Calculated properties

LDA gives Cd5S4Te (space group R-3m) a DOS near EF (about ±0.2 eV) of 0.148 states/eV per atom.

PET-OMAD-S (machine-learned potential) predicts that a nanosheet of HfNBr has an average in-plane Young's modulus of the sheet of 129.9 N/m.

r²SCAN+rVV10 gives Pb2Bi2Se5 (space group P-3m1) (remark: doubtful: it includes the strain energy of another functional's geometry) an E_form of -0.55 eV atom⁻¹.

PBEsol predicts that monoclinic ordered W0.375Mo0.625 (space group C2) ((001) plane strained biaxially by +1.2%) has a DOS near EF (about ±0.2 eV) of 0.573 states/eV per atom and a mean biaxial stress (tension positive) of 5.719 GPa.

PET-OMat-S (machine-learned potential) predicts that delta′-NbN (space group P63/mmc) ((0001) plane strained biaxially by +2%) has a lowest q = 0 optical phonon frequency ν_opt (minus sign if imaginary) of 163.9 1/cm.

r2SCAN gives tetragonal BaAl2SnO6 (space group P4/mmm) an E_form of -2.44 eV atom⁻¹.

HSE06@PBE predicts that tetragonal ordered Sn0.5Si0.5O2 (space group P-421m) ((001) plane strained biaxially by -0.75%) has a theoretical band gap of 3.65 eV.

PBEsol gives α-cristobalite-like CO2 an average electronic part of the relative permittivity of 3.309, a polarization-averaged long-wavelength refractive index of 1.819 and a birefringence Δn (ne − no) of 0.004. Experiment gives CO2 (cubic) a refractive index of 1.4 (at 589 nm, solid CO2).